First-principles data

Q: What does rev-vdW-DF2 give for Si2Cl6 adsorbed on Si-terminated CoSi2(111) precovered with 2.0 Co(Cp) per nm² (simulation cell of 1.49 nm² in the surface plane)?
A: The length of the longest Cl-Si bond within the adsorbed species is 2.06 Å and the Si-Si bond length of the adsorbed species is 2.34 Å.

Task: estimate the HSE06 on r2SCAN+rVV10 geometries result for N-doped antipolar Pbca Hf0.5Zr0.5O2 (3.12% of anion sites) with charge-compensating vacancies on 1.56% of the O sites (cell and ions relaxed to zero stress, single Hf16Zr16O61N2 SQS cell) (remark: not checked against measurements).
Answer: E_HOMO − E_HOMO(polar Pca2_1 phase), anion-aligned 0.03 eV and CBM relative to the polar Pca21 phase's CBM, anion-aligned 0.03 eV

Task: estimate the PBEsol on r2SCAN+rVV10 geometries result for a freestanding (001)-oriented brookite (Pbca) TiO2 film 7 cation layers thick (Miller indices referred to a 9.2 × 5.4 × 5.1 Å cell, clean surface) (remark: not checked against measurements; these methods wrongly put other TiO2 phases below rutile).
Answer: energy above the bulk P42/mnm rutile phase 187.7 meV per cation and bulk energy difference ΔE (parent crystal minus P42/mnm rutile) -41.9 meV per cation

Q: What does DFT-PBEsol give for a freestanding 4.99-nm-thick (110)-oriented thin film of cubic AlCo [Pm-3m, no. 221] (25 monolayers) (remark: this method missed its lab check on elements' work functions)?
A: The WF is 4.95 eV.

Task: estimate the DD-PBE0 on HSE06 geometries result for Au on Hf's site in monoclinic HfO2 [P21/c] (charge +2, spin 1/2, about C1 symmetry, nucleus: Hf with 7 O at 2.01 to 2.29 Å, 2.19 Å from the atom with the most spin, mean of 2 alike).
Answer: Voronoi spin population of the atom -0.010 electrons

Task: estimate the HSE06-D3//r2SCAN+rVV10 result for N2O adsorbed on α-cristobalite SiO2(101) with 4.9 Si-CH3 per nm² (coverage 0.61 per nm², intact) (remark: not checked against measurements; at best metastable, as a reacted form is lower in r2SCAN+rVV10).
Answer: ΔE_ads (negative means binding) -0.21 eV

Q: What does RPBE on rescaled r2SCAN geometries give for a freestanding 1.18-nm-thick (111)-oriented thin film of cubic Al3Sc [Pm-3m, no. 221] (5 atomic layers thick, top surface covered by an ordered fluorine overlayer at 3.5 atoms nm⁻²) (remark: not checked against measurements)?
A: The energy of adsorption per fluorine atom from 1/2 F2, negative when bound, neglecting zero-point vibrations is -4.14 eV.

Task: estimate the DFT-r2SCAN result for a Zn atom (bonded to 4 O; 3.71 Å from the defect) at interstitial H (charge -1; as a hydroxyl; nearest metals Zn at 2.3 Å, Zn at 2.4 Å, Ga at 2.6 Å, Ga at 2.6 Å and Ga at 2.9 Å) in amorphous Ga-Zn-O with Ga:Zn = 1:2 (remark: such values missed their lab check; a learned potential made the glass; metals trap two of the electrons, and in HSE06 such forms are almost never as stable as charge +1).
Answer: ⁶⁷Zn NMR quadrupolar coupling parameter C_Q -17.5 MHz and asymmetry parameter η of the electric field gradient tensor 0.80

Q: What does HSE06 ΔSCF give for an O atom (bonded to 1 H at 0.96 Å and 3 Hf at 2.13 to 2.64 Å; bonded to the added H; 2.9 Å into the amorphous HfO2 from the interface) at interstitial H (charge +1; 2.2 Å into the amorphous HfO2 from the interface) in a stack of HfO2 film on the Si(001) substrate (remark: atoms' shifts narrowly missed their lab check; one small model of the interface)?
A: The ΔEB(O 1s) referenced to the average line position inside the a-HfO2 layer without the defect is 1.78 eV.

Q: What does LAK on r2SCAN geometries give for an O atom (bonded to 1 In and 2 Ga; 3.48 Å from the defect) at an O vacancy (charge 0; the missing O was bonded to 1 In, 1 Ga and 1 Zn; nearest metals Ga at 1.6 Å, In at 1.8 Å, Zn at 1.9 Å, Zn at 3.1 Å and Zn at 3.1 Å) in amorphous InGaZnO4 of low density (5.53 g/cm³) (remark: such values missed their lab check; a learned potential made the glass; includes a lasting rearrangement of the glass)?
A: The ¹⁷O quadrupole coupling C_Q (eQV_zz/h) is 4.58 MHz.

Q: What does scalar-relativistic PBE0 give for the Ga + Tl system (two neutral atoms in free space) (energy: CM frame, scattering: classical, potential: repulsive part, state: lowest found) (remark: not checked against measurements)?
A: The momentum transfer cross-section σmt at a collision energy of 100 eV is 4.84 Å², the momentum transfer cross-section σmt at a collision energy of 300 eV is 3.15 Å², the momentum transfer cross-section σmt at a collision energy of 1000 eV is 1.77 Å² and the momentum transfer cross-section σmt at a collision energy of 3000 eV is 0.981 Å².

Q: What does DFT-r2SCAN give for polar orthorhombic (Pca21) Hf0.5Zr0.5O2 with Al on 6.25% of the cation sites, Sc on 6.25% of the cation sites and compensating vacancies on 3.12% of the O sites (stress-free, one quasi-random Hf14Zr14Al2Sc2O62 cell) (remark: not checked against measurements; a more distorted form of the stress-free polar phase is lower)?
A: The a lattice parameter is 5.231 Å, the lattice constant b is 5.044 Å and the c lattice parameter is 5.056 Å.

Q: What does harmonic transition-state theory on RPBE//rev-vdW-DF2 give for the reaction TaI2* → TaI* + I* on N-terminated ε-TaN(10-11)?
A: The 200 °C forward rate constant, log10(k/s⁻¹) is 12.8, the 300 °C forward rate constant, log10(k/s⁻¹) is 12.8, the 400 °C forward rate constant, log10(k/s⁻¹) is 12.7 and the log10 of the reverse rate constant in s⁻¹ at 300 °C, per site at unit coverages is 8.5.

Task: estimate the RPBE//rev-vdW-DF2 result for cyclo-C(CC)CCHCHCH adsorbed on the Al/Ni-terminated NiAl(110) surface (remark: the same calculation in rev-vdW-DF2 missed its lab check).
Answer: E_form using CH4 gas and H2 gas as references 11.63 eV

Q: What does HSE06-D3(BJ)//r2SCAN+rVV10 give for the reaction Ru(tmm)(CO)3 → Ru(tmm)(CO)2* + CO (Ru(tmm)(CO)3 = tricarbonyl(trimethylenemethane)ruthenium) at a full inhibitor layer of acetylacetone (enol) (bound by Hacac + OH* → C5H7O2* + H2O; 3.0 per nm²), less one molecule per cell, on hydroxylated monoclinic ZrO2(-111), with 4.5 bridging OH per nm² (1.33 nm² cell) (remark: not checked against measurements; a spectator ligand has slipped on or left its metal; the reference layer relaxed to a lower form)?
A: The transition-state level, with the zero of energy at the separated reactants is 1.37 eV, the transition-state energy relative to the adsorbed state is 2.04 eV, the transition-state destabilization by the inhibitor (positive if raised), inhibited minus uninhibited surface at their respective best sites is 0.66 eV, the adsorbed-product state energy with respect to the isolated reactants is 0.96 eV and the reaction energy from the separated reactants to the separated products is 1.08 eV.

Task: estimate the HSE06 (partly with r2SCAN force constants) + T-matrix and Boltzmann transport result for Cl_O in bixbyite In2O3 (q = +1, n_def = 1 × 10²⁰ cm⁻³, no scattering by free carriers) (remark: the same calculation in r2SCAN missed its lab check on dopants that give free carriers; the defect's scattering is probably a little low).
Answer: κ_lat(200 K) 18.7 W/(m K), κ_lat(400 K) 8.61 W/(m K) and κ_lat(600 K) 5.90 W/(m K)